First-principles data

* the reaction Ru(tmm)(CO)3* → Ru(CH2C(CH)CH2)(CO)3* + H* on Ru/Si-terminated CsCl-type RuSi(110) precovered with 2.4 tmm per nm², 1.7 nm² cell, tmm: trimethylenemethane: optB88-vdW//rev-vdW-DF2 (remark: the same calculation in rev-vdW-DF2 missed its lab check on clean surfaces' barriers) forward barrier Ea,fwd, referenced to the adsorbed reactant 1.34 eV, saddle-point energy with respect to the gaseous reactant 0.58 eV, transition-state energy relative to that on the clean surface, both referenced to the gas phase 0.14 eV